{"compound": "Mg2Ir2BeB", "space_group": "P3_212", "method": "r2SCAN", "mass density [g/cm3]": 9.44, "cohesive energy [eV atom⁻¹]": 5.07, "density of states at the Fermi level [per eV per atom]": 0.44}
{"compound": "MgNiTc2O6", "space_group": "R3", "method": "r2SCAN+U", "mass density [g/cm3]": 5.92, "decomposition energy ΔE_d (compound minus competing phases) [meV per atom]": 26}
{"compound": "liberite (lithium beryllium silicate)", "method": "r2SCAN", "mass density [g/cm3]": 2.72, "decomposition energy ΔE_d (compound minus competing phases) [meV per atom]": -36, "cohesive energy [eV atom⁻¹]": 5.70, "expt.": "density = 2.69 g/cm³ (liberite, measured specific gravity)"}
{"compound": "LuMn2Ge2", "space_group": "I4/mmm", "method": "r2SCAN", "mass density [g/cm3]": 8.28, "decomposition energy ΔE_d (compound minus competing phases) [meV per atom]": -26, "cohesive energy [eV atom⁻¹]": 4.21, "density of states at the Fermi level [per eV per atom]": 0.62}
{"compound": "Rb2LaLuO4", "space_group": "P2/m", "method": "r2SCAN", "mass density [g/cm3]": 6.32, "decomposition energy ΔE_d (compound minus competing phases) [meV per atom]": 30, "cohesive energy [eV atom⁻¹]": 5.48}
{"compound": "Ti2In", "space_group": "I4/mmm", "method": "r2SCAN", "mass density [g/cm3]": 6.21, "decomposition energy ΔE_d (compound minus competing phases) [meV per atom]": 8, "cohesive energy [eV atom⁻¹]": 4.13, "density of states at the Fermi level [per eV per atom]": 0.60}
{"compound": "cubic cesium perchlorate", "method": "r2SCAN", "mass density [g/cm3]": 3.14, "decomposition energy ΔE_d (compound minus competing phases) [meV per atom]": 32, "cohesive energy [eV atom⁻¹]": 2.96, "expt.": "CsClO4 (orthorhombic, Pnma): density = 3.327 g/cm³ (277 K)"}
{"compound": "EuIn2", "space_group": "P6_3/mmc", "method": "r2SCAN", "mass density [g/cm3]": 7.50, "cohesive energy [eV atom⁻¹]": 2.97, "density of states at the Fermi level [per eV per atom]": 0.16}
{"compound": "Li9Sm3Zn4", "space_group": "P4/mmm", "method": "r2SCAN", "mass density [g/cm3]": 3.77, "decomposition energy ΔE_d (compound minus competing phases) [meV per atom]": 30, "density of states at the Fermi level [per eV per atom]": 0.53}
{"compound": "AcSbAs", "space_group": "Cmce", "method": "r2SCAN+rVV10", "mass density [g/cm3]": 7.85, "decomposition energy ΔE_d (compound minus competing phases) [meV per atom]": 32, "cohesive energy [eV atom⁻¹]": 4.38, "density of states at the Fermi level [per eV per atom]": 0.25}
{"compound": "Pb3OF4", "space_group": "C2", "method": "PBE", "mass density [g/cm3]": 7.15, "decomposition energy ΔE_d (compound minus competing phases) [meV per atom]": 30, "cohesive energy [eV atom⁻¹]": 4.10}
{"compound": "FeIrS4", "space_group": "P2_1/c", "method": "r2SCAN", "mass density [g/cm3]": 7.30, "decomposition energy ΔE_d (compound minus competing phases) [meV per atom]": 82, "cohesive energy [eV atom⁻¹]": 4.37, "density of states at the Fermi level [per eV per atom]": 0.53}